Simulation summary

molybdenum [Im-3m], (100) cleavage through a layer of substitutional Nb on Mo sites, Nb coverage 2.52 atoms nm⁻² or 1 per 4 primitive 1×1 cells, no net cell charge, cleavage through a 1.58 Å interlayer gap; RPBE on rescaled r2SCAN geometries (remark: the same calculation in r2SCAN missed its lab check; may be of another magnetic state); change in relaxed cleavage energy per niobium atom (energy of segregation from the crystal to the cleaved surface, negative means embrittlement): -0.07 eV; relative change in relaxed work of separation with respect to the pure crystal: -0.5 %